DFT-PBEsol gives WSnO₅ (I4mm, No. 107) a volume of 18.7 Å³ per atom.

r²SCAN+D3(BJ) predicts that silver indium disulfide (AgInS₂) (I4̄2d, No. 122) (cell parameters taken from AgInSe₂) has a C33 of 46.33 GPa, a C44 of 25.05 GPa, a ν_VRH of 0.253, a longitudinal wave speed cL in a polycrystal of 3.521 km s⁻¹, a shear sound speed (polycrystalline) of 2.025 km s⁻¹ and a Debye characteristic temperature from elastic data of 221.6 K. In experiments on unstrained AgInS2 (chalcopyrite, I-42d), the Debye temperature is 201 K.

DFT-PBEsol gives TaZr2CN2 (P3m1) (at 6 GPa) a N(EF) of 0.281 states/eV per atom.

PET-MAD-S 1.6 (machine-learned potential) gives Cu₃Ir (Cmmm, No. 65) (under 4 GPa pressure) a volume of 12.4 Å³ per atom.